DFT results

When N on O's site near the interface of amorphous SiO2 on amorphous InGaZnO4 (6.5 Å into the amorphous InGaZnO4 from interface 1, at a site bonded to 1 Ga + 1 In + 1 Zn) is calculated with HSE06 hybrid DFT (remark: one site in one model; the glass itself may hold the carrier; includes a wider rearrangement of the stack; not converged with the cell's size; an unsure charge correction; this method missed its lab check), the E(+4/-1) − EV, with EV of amorphous InGaZnO4 is 2.29 eV, the conduction band minimum of amorphous InGaZnO4 minus the (+4/-1) charge transition level is 0.33 eV, the E(+4/-1) − EV, with EV of amorphous SiO2 is 2.65 eV and the conduction band minimum of amorphous SiO2 minus the (+4/-1) charge transition level is 4.83 eV.